| compound | symmetry | functional | result |
|---|---|---|---|
| schafarzikite-type MnSb2O4 | - | r²SCAN+U | energy separation to the next valence band of the same spin 0.00 eV |
| LuAu3 | Pmmn, no. 59 | r2SCAN | width of the hyperbolic frequency range 0.00 eV; absorptive part ε_2 of the interband dielectric function averaged from 800 to 2500 nm 38 |
| Li8PuS6 | R-3, no. 148 | r2SCAN | magnetization M 0.27 μB per atom |
| GdNiSb2 | P4/nmm, no. 129 | r2SCAN | maximum sphere-projected spin moment 7.10 Bohr magnetons |
| BaYCuS3 | P21/m | r²SCAN + spin-orbit coupling | energy separation of the spin-split valence bands 0.00 meV; valence-band spin-splitting coefficient α 0.00 eV Å; magnitude of the conduction-band spin splitting 0.00 meV; CB spin-splitting coefficient α 0.00 eV Å |
| TbPt4In | F-43m, no. 216 | r2SCAN | Tb 5d electron count per atom (filled states) 2.2; normalized first moment of the occupied Tb 5d projected density of states about E_F -3.52 eV; Pt 5d electron count per atom (filled states) 8.9; normalized first moment of the occupied Pt 5d projected density of states about E_F -3.54 eV; In 5s electron count per atom (filled states) 1.3; normalized first moment of the occupied In 5s projected density of states about E_F -5.62 eV |
| K2HgZn2Br6 | P-1, no. 2 | r²SCAN+rVV10 | calculated SOC-corrected minimum direct gap 3.80 eV |
| MgNb4Ru5 | P4/mmm, no. 123 | r2SCAN | absorption cross section per particle volume (C_abs/V) for a small sphere immersed in water, 400 to 700 nm 7.3 μm²/μm³; absorption cross section per particle volume (C_abs/V) for a small sphere immersed in water, 700 to 1350 nm 4.3 μm²/μm³ |
| Bi3O2(PO4)2 | P-1, no. 2 | r2SCAN | energy separation to the next valence band of the same spin 0.00 eV |
| BaIn3Ge | I4mm, no. 107 | r2SCAN | average atomic basin volume of barium from Bader analysis 29.6 Å3; average atomic basin volume of indium from Bader analysis 28.6 Å3; average atomic basin volume of germanium from Bader analysis 28.2 Å3 |
| PdAlCrO6 | P42nm, no. 102 | r2SCAN | maximum sphere-projected spin moment 1.15 Bohr magnetons; average spin splitting in the highest 1 eV of occupied states 0.045 eV; splitting between spin-up and spin-down bands averaged over the bottom 1 eV of empty states 0.051 eV; energy of the most stable non-altermagnetic spin configuration with respect to the most stable altermagnetic one 0.9 meV per magnetic atom |
| Sc2Zr3Rh2 | C2/m, no. 12 | r2SCAN | mean atomic volume 21.0 Å³ per atom |
| Zn3Co2Al4O12 | C2/m, no. 12 | r²SCAN+U | m_h at 8° to the (100) plane normal 5.9 mₑ; hole effective mass at 8° from the c axis 15 mₑ; hole effective mass along [010] 27 mₑ |
| LiPmGeO4 | Pbcn | r2SCAN | mean atomic volume 11.6 Å³ per atom |
| Co2MoGa | P4/mmm | r2SCAN | shortest Co–Ga distance 2.49 Å; shortest Co–Mo distance 2.61 Å |
| Rb3Ac2UTe6 | C2/m, no. 12 | r²SCAN+rVV10 | mean Bader charge on rubidium atoms 0.78 e; mean Bader charge on actinium atoms 1.92 e; mean Bader charge on uranium atoms 1.74 e; mean Bader charge on tellurium atoms -1.32 e |